DFT results

| Compound | Case | Method | Remark | Result |
|---|---|---|---|---|
| pristine Al(111) | C atom (in C5H5Co; bonded to H, 2 C and Co; one of 5 alike) of the adsorbed product of the step Co(C5H5)(CO)* → Co(C5H5)* + CO* (earlier: CoCp(CO)2 dissociates at its bond to CO), surface coverage 0.91 nm⁻² | r²SCAN on r²SCAN+rVV10 geometries | the product may have lower forms | Q_Bader of C (ground state) -0.13 e; C Bader charge (core-hole state, incl. hole charge) -1.25 e; extra electrons in the adsorbate's Bader volumes with the core hole relative to the ground state (overestimate of charge transfer) 0.74; spread of the C 1s initial-state shifts across like atoms (highest minus lowest) 0.15 eV |
| bare (100)-oriented germanium surface with asymmetric dimers in a primitive (2×2) pattern | C atom (in CH3; bonded to 3 H, and to Ge of the surface) of the adsorbed product of the step InMe3 → InMe2* + Me*, surface coverage 0.78 nm⁻² | r²SCAN on r²SCAN+rVV10 geometries | the product may have lower forms | Q_Bader of C (ground state) -0.30 e; C Bader charge (core-hole state, incl. hole charge) -1.20 e; extra electrons in the adsorbate's Bader volumes with the core hole relative to the ground state (overestimate of charge transfer) 0.42 |